r2SCAN predicts that a (001)-oriented surface of AlFeGa (space group P4/nmm) has an electron work function of 3.78 eV.